Computed values

Within rev-vdW-DF2, the band of the O-H stretch of weakly hydrogen-bonded OH bonded to Si (one mode per cell) at the reacting site after the step O-Ru(C5H5)(CO)2* + H2O → O-Ru(OH)(CO)2* + CpH (earlier: RuCpEt(CO)2 binds at O-H and loses Et as C2H6) on α-cristobalite SiO2(101) with 4.9 single silanols per nm² (1.6 nm² cell) (remark: such values missed their lab check in r2SCAN+rVV10; the product may have lower forms) is found to have a harmonic wavenumber of 3556 cm-1. Within rev-vdW-DF2, the band of the wag of H bonded to B and Ge (mixed with the rock of BH2 bonded to two Ge; twist of BH2 bonded to two Ge; one mode per cell) at the reacting site after the step B2H6(g) → BH3* + BH3(g) (at two bonded surface atoms (bare Ge and bare Ge)) on otherwise H-covered Si(110) (1.3 nm² cell) (remark: the product may have lower forms) is found to have a harmonic wavenumber of 415 cm-1. Within r²SCAN+rVV10, the band of the bend of OH bonded to two Al (the highest in wavenumber of 4 such; one mode per cell) at the reacting site after the step O-SiMe3* + ZnEt2 → O-ZnEt* + SiMe3Et (earlier: SiMe3(NMe2) binds at O-H and loses NMe2 as HNMe2) on hydroxyl-terminated α-Al2O3(0001) (15.3 μ-OH/nm²) (1.4 nm² per periodic cell) (remark: such values missed their lab check in r2SCAN+rVV10; the product may have lower forms) is found to have a harmonic wavenumber of 986 cm-1 and a harmonic wavenumber with D in place of H of 741 cm-1.